Task: estimate the one-shot HSE06 on r2SCAN+rVV10 orbitals and geometries result for a free-standing (010) film of 6 cation layers cut from monoclinic (P21/c) ZrO2 (with 1 × (O added as a peroxide) on each face per 27 Å² cell) (remark: not checked against measurements; the k-mesh can miss a band edge).
Answer: IP (average of both sides) 8.81 eV, electron affinity χ (two-surface average) 3.66 eV and calculated energy band gap (counting any surface states) 5.16 eV

Task: estimate the HSE06 on r2SCAN+rVV10 geometries result for c-CeO<sub>2</sub>(100) (fluorite, Fm-3m, free-standing slab, 3 cation layers) (pristine surface) (remark: this method missed its lab check; the k-mesh can miss a band edge).
Answer: IP (bulk VBM, average of both sides) 8.19 eV

Q: What does HSE06 on r2SCAN+rVV10 geometries give for an M-phase (P21/c) Hf<sub>0.5</sub>Zr<sub>0.5</sub>O<sub>2</sub> (101) film with 3 layers of metal ions and vacuum on both sides (alternately stacked hafnium and zirconium planes, uncoated) (remark: not checked against measurements; the film left that phase as it relaxed, and what it became depends on the search; the k-mesh can miss a band edge)?
A: The higher of the two faces' vacuum levels minus the valence band edge energy is 8.93 eV, the depth of the valence band maximum below the lower of the two surface vacuum levels is 8.87 eV, the electron affinity χ on the side with the higher vacuum level is 3.37 eV, the depth of the conduction band minimum below the lower of the two surface vacuum levels is 3.32 eV and the calculated energy band gap (counting any surface states) is 5.56 eV.

Q: What does r2SCAN+rVV10 give for an M-phase (P21/c) HfO<sub>2</sub> (111) film with 5 layers of metal ions and vacuum on both sides (NH<sub>3</sub> adsorbed on both faces, 1 per 49 Å² on each) (remark: not checked against measurements; sensitive to the arrangement of H; the k-mesh can miss a band edge)?
A: The IP (average of both sides) is 6.05 eV, the electron affinity χ (two-surface average) is 1.40 eV and the calculated energy band gap (counting any surface states) is 4.65 eV.

Task: estimate the r2SCAN+rVV10 result for a free-standing (-201) film of 6 cation layers cut from β (C2/m) Ga2O3 (indexed on a 12.2 × 3.0 × 5.8 Å cell, 2×1 cell, with 6 H2O taken up on each face per 45 Å² cell) (remark: not checked against measurements; some molecules are loosely bound and turn easily; sensitive to the arrangement of H; the k-mesh can miss a band edge).
Answer: IP (average of both sides) 7.09 eV, electron affinity χ (two-surface average) 3.75 eV and calculated energy band gap (counting any surface states) 3.35 eV

Q: What does r2SCAN+rVV10 give for the 6-cation-layer brookite TiO<sub>2</sub>(010) slab in vacuum (clean slab, indexed to a 9.2 × 5.4 × 5.1 Å bulk cell) (remark: the same calculation in HSE06 missed its lab check; the k-mesh can miss a band edge)?
A: The IP (bulk VBM, average of both sides) is 7.44 eV.